{"formula": "rock-salt ClLi", "case": "partner: Li(001)", "xc": "PBEsol", "work of adhesion to Li(001) (PBEsol) [J/m^2]": 0.29}
{"formula": "cubic Li3Sb", "sg": "No. 225", "case": "partner: Li(001)", "xc": "PBEsol", "work of adhesion to Li(001) (PBEsol) [J/m^2]": 0.86}